Relaxed structures from a DFT study of the aqueous cleavage of the Si-Ge bond of SiH2(GeH3)-GeH3 (a cluster model of SiGe) by water; 2 further explicit waters

They can include metastable forms and fragments. Learned potentials proposed many of the starting structures.

The reactants' complex (2 Ge, 14 H, 3 O and 1 Si atoms, singlet), relaxed in B3LYP-D4 in a continuum of water:
20
pbc="F F F"
Ge 1.546 1.463 0.073
Si 1.179 -0.711 0.997
Ge 1.659 -2.435 -0.587
O -2.09 2.691 1.325
O -1.481 -0.235 -1.895
O -2.839 0.159 0.478
H 3.04 1.653 -0.26
H 1.131 2.57 1.067
H 0.743 1.671 -1.228
H -0.224 -0.84 1.472
H 2.073 -0.879 2.176
H 1.558 -3.832 0.063
H 3.084 -2.268 -1.152
H 0.672 -2.394 -1.773
H -2.327 1.782 1.023
H -1.121 2.716 1.289
H -0.976 -1.064 -1.903
H -0.8 0.456 -1.925
H -2.346 -0.026 -0.358
H -2.48 -0.475 1.118

The products' complex (2 Ge, 14 H, 3 O and 1 Si atoms, singlet), relaxed in B3LYP-D4 in a continuum of water:
20
pbc="F F F"
Ge 0.846 -0.396 -2.02
Si 0.372 -2.163 -0.475
Ge -2.815 0.438 0.508
O 1.231 2.511 0.447
O 1.536 0.328 2.095
O 0.045 -1.629 1.054
H 2.136 0.36 -1.632
H 1.064 -0.98 -3.435
H -0.294 0.638 -2.105
H 1.535 -3.097 -0.477
H -0.82 -2.926 -0.92
H -4.076 1.282 0.243
H -2.948 -0.261 1.872
H -2.663 -0.613 -0.603
H 1.596 2.263 -0.419
H 0.275 2.574 0.292
H 2.479 0.105 2.11
H 1.466 1.12 1.506
H -1.584 1.359 0.518
H 0.618 -0.91 1.441

An intermediate (2 Ge, 14 H, 3 O and 1 Si atoms, singlet), relaxed in B3LYP-D4 in a continuum of water:
20
pbc="F F F"
Ge -1.001 2.04 -1.204
Si 1.326 1.506 -1.344
Ge 0.368 0.159 2.457
O -1.567 -1.992 0.175
O 1.651 0.075 -0.523
O 0.511 -2.078 -1.222
H -1.405 2.411 0.236
H -1.847 0.828 -1.645
H -1.346 3.231 -2.125
H 1.732 1.254 -2.747
H 2.162 2.597 -0.782
H 0.802 -0.575 3.804
H -0.189 1.476 3.161
H -1.074 -0.554 2.387
H -1.368 -1.464 0.981
H -1.86 -2.859 0.501
H 1.372 0.097 0.464
H 1.033 -1.216 -0.968
H 1.06 -2.846 -0.98
H -0.361 -2.091 -0.626
